HSE gives Mg on Si's site next to P on Si's site in beta-Si3N4 (space group P63/m) (charge +1, spin 1, about C1 symmetry, nucleus: Si with 4 N at 1.71 to 1.74 Å, 1.74 Å from the atom with the most spin) an atomic spin population (Voronoi partitioning) of 0.005 electrons, a spin-up minus spin-down s occupation in the atom's PAW sphere of -0.003 electrons, a local p-channel spin population (PAW-sphere projection) of -0.007 electrons and an atomic d spin population ρd (PAW sphere) of 0.008 electrons.

rev-vdW-DF2//r2SCAN+rVV10 predicts that the reaction Ge2H6(g) → GeH3* + GeH3* (dissociative adsorption; the two halves go to facing atoms of two dimer rows) at whichever two nearby dimer atoms give the lowest path (bare Si and bare Si) on clean strained Si(001)-(2×1), ε∥ = +1.5% (2.44 nm² cell) (remark: not checked against measurements) has an E_ads of the unreacted molecule (negative = bound) of -0.71 eV.

PBEsol (partly with r2SCAN force constants) + T-matrix and Boltzmann transport gives vanadium incorporated on the C sublattice in 3C-silicon carbide (space group F-43m) (charge +1, 2 unpaired electrons, V relaxed off the site, like an interstitial beside a vacancy, no free-carrier scattering) (remark: the same calculation in r2SCAN missed its lab check on dopants that give free carriers; the defect's scattering is probably a little low; leaves out scattering by the defect's spin or reorientation; may not be converged in the phonon mesh; sensitive to a small gap between the defect's levels) a defect concentration nd that lowers κL by 10% at 300 K of 2.2e+18 per cm³ and a defect concentration nd that lowers κL by 50% at 300 K of 3e+19 per cm³.

r2SCAN+rVV10 predicts that the reaction Hf* + 4 F* + 3 Sn(acac)2(g) → Hf vacancy + HfF(acac)3(g) + 3 SnF(acac)(g) at a top Hf atom (originally bonded to 6 F) on (-111) HfF4 (1.78 nm² cell) (remark: this method missed its lab check on which materials etch) has an overall reaction energy per atom removed of 1.96 eV.